Calculated properties

AB-type thermal ALD process for TiSi2 on Si/Ti-terminated C54-TiSi2(131) (axes a < b < c) (A = Ti(N(CH3)2)4, B = SiH3CH3), doses: 10 Pa for 2 s then 100 Pa for 10 s, with 5 s purges by a mean-field microkinetic model on RPBE//rev-vdW-DF2 (worse than guessing on published processes) (remark: this model missed its lab check; the model has no sink for the precursor's carbon, so any that stays limits growth; saturation is unsure, as dense layers rebuild the surface; no growth of TiSi2, with solid C favoured; that may be false, as this functional puts deposition too far uphill) => net Si growth per cycle (200 °C) 0.00 atoms/nm², net Ti growth per cycle (200 °C) 0.00 atoms/nm², net Si growth per cycle (300 °C) 0.00 atoms/nm², net Ti growth per cycle (300 °C) 0.00 atoms/nm², net Si growth per cycle (400 °C) 0.00 atoms/nm², net Ti growth per cycle (400 °C) 0.00 atoms/nm²
thermal ALD of Ti5Si3 on Si/Ti-terminated Ti5Si3(0001) from Ti(CH3)2Cp2, then SiH2Cl2, doses: 10 Pa for 2 s then 100 Pa for 10 s, with 5 s purges by a mean-field microkinetic model on optB88-vdW//rev-vdW-DF2 (worse than guessing on published processes) (remark: this model missed its lab check; the model has no sink for the precursor's carbon, so any that stays limits growth; some by-products' volatility is assumed; etching; that may be false, as this functional puts deposition too far uphill) => net Si growth per cycle (200 °C) -0.15 atoms/nm², net Ti growth per cycle (200 °C) -0.26 atoms/nm²
ZrSi2 grown by three-step thermal ALD on Si-terminated ZrSi2(021) (indexed with c < a < b) from ZrBr4, SiCl4 and H2 in that order, doses: 10 Pa for 2 s then 100 Pa for 10 s then 100 Pa for 10 s, with 5 s purges by a mean-field microkinetic model on RPBE//rev-vdW-DF2 (worse than guessing on published processes) (remark: this model missed its lab check; no growth of ZrSi2; that may be false, as this functional puts deposition too far uphill) => net Si growth per cycle (100 °C) 0.00 atoms/nm², net Zr growth per cycle (100 °C) 0.00 atoms/nm², net Si growth per cycle (200 °C) 0.00 atoms/nm², net Zr growth per cycle (200 °C) 0.00 atoms/nm², net Si growth per cycle (300 °C) 0.00 atoms/nm², net Zr growth per cycle (300 °C) 0.00 atoms/nm²